Calculated properties

Ni$_{2}$P$_{2}$O$_{7}$ (110) [C2/m, #12], 5.0 Å film by r2SCAN meta-GGA (remark: not the ground state) -> surface energy σ 0.72 J m-2
Mg$_{2}$Pd$_{3}$Sn$_{3}$ (10-11) [P6$_{3}$/mcm, #193], 10.9 Å film by BLYP (remark: doubtful: it includes the strain energy of another functional's geometry) -> surface energy σ 0.35 J m-2
Hf$_{3}$NbCN$_{2}$ (100) [I4mm, #107], 6.7 Å film by MACE-MPA-0 (machine-learned potential) -> surface energy σ 1.71 J m-2
AuCl2K [P6_3/mmc], (11-20) face, 7.4 Å film by MS1 (remark: doubtful: it includes the strain energy of another functional's geometry) -> surface energy σ 0.10 J m-2